Calculated properties

GGA-PBEsol gives Mo4As7P (P3m1) a polycrystalline shear wave velocity of 2.841 km s⁻¹ and an elastic Debye temperature θ_D of 359.2 K.
GGA-PBEsol gives Al3Mn2Os (P4/mmm, no. 123) a polycrystalline shear wave velocity of 2.944 km s⁻¹ and an elastic Debye temperature θ_D of 418.1 K.
GGA-PBEsol gives Ca3Cd4LaSi4 (C2/m, no. 12) a polycrystalline shear wave velocity of 2.596 km s⁻¹ and an elastic Debye temperature θ_D of 302.8 K.
GGA-PBEsol gives ordered ZnSe0.2Te0.8 (Imm2, no. 44) a polycrystalline shear wave velocity of 2.092 km s⁻¹ and an elastic Debye temperature θ_D of 232.6 K.
GGA-PBEsol predicts that BrClH4O2Pb (Cm, no. 8) has a polycrystalline shear wave velocity of 0.845 km s⁻¹ and an elastic Debye temperature θ_D of 106.1 K.
GGA-PBEsol predicts that Ca2S5W (C2, no. 5) has a polycrystalline shear wave velocity of 1.560 km s⁻¹ and an elastic Debye temperature θ_D of 178.0 K.
PET-OMAD-S (machine-learned potential) predicts that ordered Zn0.25Hg0.75S0.25Se0.5Te0.25 (Pmm2, no. 25) has a polycrystalline shear wave velocity of 1.407 km s⁻¹ and an elastic Debye temperature θ_D of 156.7 K.
PET-OMat-S (machine-learned potential) gives TaNbWZn (I4/mmm) a polycrystalline shear wave velocity of 2.474 km s⁻¹ and an elastic Debye temperature θ_D of 321.8 K.
HSE06 hybrid DFT predicts that CuNiRhZr (Pmmm, no. 47) has a polycrystalline shear wave velocity of 2.995 km s⁻¹ and an elastic Debye temperature θ_D of 413.3 K.
DFT-LDA gives Br2CdCl2K2 (C2/m, no. 12) a polycrystalline shear wave velocity of 1.726 km s⁻¹ and an elastic Debye temperature θ_D of 188.8 K.
MACE-MPA-0 (machine-learned potential) predicts that TaNbCo4Al6 (I4/mmm) has a polycrystalline shear wave velocity of 3.687 km s⁻¹ and an elastic Debye temperature θ_D of 517.7 K.
GGA-PBEsol predicts that O12Pb5Sn3 (P1, no. 1) has a polycrystalline shear wave velocity of 2.168 km s⁻¹ and an elastic Debye temperature θ_D of 293.9 K.
PET-MAD-S 1.6 (machine-learned potential) gives Ta2NbAu6 (R-3m) a polycrystalline shear wave velocity of 1.914 km s⁻¹ and an elastic Debye temperature θ_D of 248.2 K.
GGA-PBEsol predicts that calcium metaplumbate (CaPbO3) (C2/m, no. 12) has a polycrystalline shear wave velocity of 2.016 km s⁻¹ and an elastic Debye temperature θ_D of 273.4 K.
MACE-MPA-0 (machine-learned potential) predicts that AgAuCd2Ga2Te6 (P1, no. 1) has a polycrystalline shear wave velocity of 1.450 km s⁻¹ and an elastic Debye temperature θ_D of 150.8 K.
PET-OMat-S (machine-learned potential) gives Ba3Sr2CaSi2Cl4 (C2) a polycrystalline shear wave velocity of 1.994 km s⁻¹ and an elastic Debye temperature θ_D of 202.9 K.